Computed values

AlGaSb2 [No. 115] by RPA@r2SCAN -> ΔE_mix vs. F-43m GaSb and F-43m AlSb 2.998 meV/atom
Hg6S5Se [No. 1] by DFT-r2SCAN (remark: doubtful: it includes the strain energy of another functional's geometry) -> formation enthalpy -0.2 eV per atom
AuClI2Rb4 [No. 10], on the lattice of Cs4AuI2Cl by DFT-r2SCAN -> theoretical energy band gap 3.6 eV
HfK2SeSnTe3 [No. 6] by mBJ -> harmonic average of the effective mass of holes over crystal directions 0.336 m₀
BeK2O2 [No. 139] by BEEF-vdW -> m_e* 0.51 m₀
Ba2O6PdTi [No. 225] by BEEF-vdW -> ν_H 0.249, polycrystalline longitudinal sound velocity 6.267 km s⁻¹, aggregate shear-wave velocity V_S 3.624 km s⁻¹, Debye temperature (elastic) 504.9 K
NO2SbSr [No. 46] by rev-vdW-DF2 (remark: doubtful) -> harmonic average of the effective mass of holes over crystal directions 1.284 m₀
C6HfSi2Ti3 [No. 156], -0.75% biaxial strain in the (0001) plane by DFT-PBEsol (remark: doubtful) -> relative permittivity ε_r (electronic contribution, averaged over directions) 17.53, directionally averaged long-wavelength refractive index 4.187
LaRuAs2 [R-3m] by DFT-PBEsol -> density of states N(E) averaged over approximately E_F ± 0.2 eV 0.567 states/eV per atom, ⟨v_F⟩ 4.186 10⁵ m/s, Hill-averaged shear modulus G_H 58.23 GPa, Young's modulus E in the Hill approximation 150.4 GPa, elastic stiffness coefficient c11 232.1 GPa, elastic stiffness coefficient c12 91.07 GPa
Y6Sb3TeSe2 [C2/m] by DFT-r2SCAN -> density of states N(E) averaged over approximately E_F ± 0.4 eV 0.381 states/eV per atom, maximum phonon frequency at Γ (simulation cell) 194.1 cm-1, ΔE_mix vs. P4/mmm Y2SbTe and P4/mmm Y2SbSe -0.719 meV/atom
BeZnTe2 [R3m], +3% biaxial strain in the (0001) plane by DFT-r2SCAN -> a-axis lattice constant 4.291 angstrom, cell parameter along the c axis 20.16 angstrom, ρ 5.107 g cm⁻³, nearest-neighbor distance averaged over all atoms 2.526 angstrom, minimum first-shell distance around Te 2.441 angstrom, largest Te–ligand distance in the first coordination shell 2.641 angstrom
quaternary Heusler MnCoNiSn [F-43m] by PBEsol+DMFT -> long-time d-shell moment in the paramagnet (maximum over sites) 3.613 μ_B, instantaneous d-shell moment (maximum over sites) 3.748 μ_B
AgBa2CRu [No. 123] by SOGGA (remark: doubtful) -> density of states N(E) averaged over approximately E_F ± 0.2 eV 0.599 states/eV per atom
Hg3ZnSeTe3 [Pmm2], +2.4% biaxial strain in the (001) plane by Stillinger-Weber (force field) (remark: without LO-TO splitting) -> highest phonon wavenumber at q = 0 (without LO–TO splitting) 253 cm-1
C2Zr3 [No. 164] by DFT (LDA) -> density of states N(E) averaged over approximately E_F ± 0.2 eV 0.478 states/eV per atom
Cd3Te4Zn [No. 121] by MACE-MPA-0 (machine-learned potential) -> lowest zone-centre optic mode frequency (negative when imaginary) 36.71 cm-1